K2TlTaTe4 in I-4 was studied in r²SCAN+rVV10, where its distance between the nearest tantalum and tellurium atoms equals 2.61 angstrom, its distance between the nearest thallium and tellurium atoms equals 3.27 angstrom and its distance between the nearest potassium and tellurium atoms equals 3.38 angstrom.

Within DFT-r2SCAN, Ba$_4$Cu$_3$O$_6$Se in Im-3m is found to have a distance between the nearest copper and oxygen atoms of 1.96 angstrom, a distance between the nearest barium and oxygen atoms of 2.77 angstrom and a distance between the nearest barium and selenium atoms of 3.40 angstrom.

Within DFT-r2SCAN, Ca$_2$Zn$_4$GaSi$_3$ in P-4m2 is found to have a distance between the nearest zinc and silicon atoms of 2.38 angstrom, a distance between the nearest zinc and gallium atoms of 2.53 angstrom and a distance between the nearest calcium and silicon atoms of 3.14 angstrom.

NaTl(BF$_4$)$_2$ in P-3 was studied in DFT-r2SCAN, where its distance between the nearest boron and fluorine atoms equals 1.40 angstrom, its distance between the nearest sodium and fluorine atoms equals 2.27 angstrom and its distance between the nearest thallium and fluorine atoms equals 3.01 angstrom.

AgGa$_4$Al$_3$ in C2/m was studied in DFT-r2SCAN, where its distance between the nearest gallium and aluminum atoms equals 2.67 angstrom, its nearest-neighbour Ga–Ga distance equals 2.71 angstrom and its distance between the nearest silver and aluminum atoms equals 2.79 angstrom.

CaPdPt$_2$B in P4/mmm was studied in DFT-r2SCAN, where its distance between the nearest platinum and boron atoms equals 2.10 angstrom, its distance between the nearest palladium and boron atoms equals 2.23 angstrom and its distance between the nearest calcium and palladium atoms equals 2.97 angstrom.

Eu$_2$YbWO$_6$ in C2/m was studied in r²SCAN+U, where its distance between the nearest tungsten and oxygen atoms equals 1.93 angstrom, its distance between the nearest ytterbium and oxygen atoms equals 2.22 angstrom and its distance between the nearest europium and oxygen atoms equals 2.47 angstrom.

Ti$_5$WRh$_4$ in P4/mmm was studied in DFT-r2SCAN, where its distance between the nearest titanium and rhodium atoms equals 2.64 angstrom and its distance between the nearest titanium and tungsten atoms equals 2.69 angstrom.

Within DFT-r2SCAN, half-Heusler HfCoAs is found to have a distance between the nearest cobalt and arsenic atoms of 2.50 angstrom and a distance between the nearest hafnium and cobalt atoms of 2.50 angstrom.

Sn$_5$TeSe$_5$ in C2/m was studied in r²SCAN+rVV10, where its distance between the nearest tin and selenium atoms equals 2.79 angstrom and its distance between the nearest tin and tellurium atoms equals 2.96 angstrom.

Within r²SCAN+rVV10, Ba$_2$Ta$_2$S$_7$ in C2/m is found to have a distance between the nearest tantalum and sulfur atoms of 2.23 angstrom and a distance between the nearest barium and sulfur atoms of 3.13 angstrom.

RbLiPbCl$_6$ in P312 was studied in r²SCAN+rVV10, where its distance between the nearest lithium and chlorine atoms equals 2.55 angstrom, its distance between the nearest lead and chlorine atoms equals 2.55 angstrom and its distance between the nearest rubidium and chlorine atoms equals 3.24 angstrom.

Within DFT-r2SCAN, LiAgRuCl6 in P-31c is found to have a distance between the nearest ruthenium and chlorine atoms of 2.34 angstrom, a distance between the nearest lithium and chlorine atoms of 2.52 angstrom and a distance between the nearest silver and chlorine atoms of 2.72 angstrom.

Within DFT-r2SCAN, LiGaSiF$_6$ in P312 is found to have a distance between the nearest silicon and fluorine atoms of 1.70 angstrom, a distance between the nearest lithium and fluorine atoms of 2.01 angstrom and a distance between the nearest gallium and fluorine atoms of 2.62 angstrom.

Within r²SCAN+U, Sr$_2$CrO$_4$ in P2$_1$/c is found to have a distance between the nearest chromium and oxygen atoms of 1.73 angstrom and a distance between the nearest strontium and oxygen atoms of 2.41 angstrom.

Lu$_5$Ni$_{19}$B$_6$ in P6/mmm was studied in DFT-r2SCAN, where its distance between the nearest nickel and boron atoms equals 2.02 angstrom, its nearest-neighbour Ni–Ni distance equals 2.44 angstrom, its distance between the nearest lutetium and nickel atoms equals 2.80 angstrom and its distance between the nearest lutetium and boron atoms equals 2.82 angstrom.

Within r²SCAN+rVV10, Rb3U3SnSe8 in R-3m is found to have a distance between the nearest uranium and selenium atoms of 2.86 angstrom, a distance between the nearest tin and selenium atoms of 3.00 angstrom and a distance between the nearest rubidium and selenium atoms of 3.41 angstrom.

Cs2Mn3CrF12 in R-3m was studied in r²SCAN+U, where its distance between the nearest chromium and fluorine atoms equals 1.91 angstrom, its distance between the nearest manganese and fluorine atoms equals 2.00 angstrom and its distance between the nearest cesium and fluorine atoms equals 3.24 angstrom.

Within DFT-r2SCAN, SrY$_3$Al$_8$ in P3m1 is found to have a nearest-neighbour Al–Al distance of 2.74 angstrom, a distance between the nearest yttrium and aluminum atoms of 3.24 angstrom and a distance between the nearest strontium and aluminum atoms of 3.29 angstrom.

Within DFT-r2SCAN, DyMnB$_4$ in Pbam is found to have a nearest-neighbour B–B distance of 1.71 angstrom, a distance between the nearest manganese and boron atoms of 2.23 angstrom and a distance between the nearest dysprosium and boron atoms of 2.59 angstrom.

ZnMnGe$_2$O$_6$ in C2/c was studied in r²SCAN+U, where its distance between the nearest germanium and oxygen atoms equals 1.73 angstrom, its distance between the nearest zinc and oxygen atoms equals 1.91 angstrom and its distance between the nearest manganese and oxygen atoms equals 2.14 angstrom.

ZrAuSn2 in P4/nmm was studied in DFT-r2SCAN, where its distance between the nearest gold and tin atoms equals 2.84 angstrom, its nearest-neighbour Sn–Sn distance equals 2.99 angstrom and its distance between the nearest zirconium and tin atoms equals 3.05 angstrom.

Within DFT-r2SCAN, Ba2ScSnO6 in Fm-3m is found to have a distance between the nearest tin and oxygen atoms of 2.06 angstrom, a distance between the nearest scandium and oxygen atoms of 2.10 angstrom and a distance between the nearest barium and oxygen atoms of 2.94 angstrom.

Within r²SCAN+U, Li2VBr2Cl2 in Cmmm is found to have a distance between the nearest vanadium and chlorine atoms of 2.51 angstrom, a distance between the nearest lithium and chlorine atoms of 2.63 angstrom and a distance between the nearest vanadium and bromine atoms of 2.63 angstrom.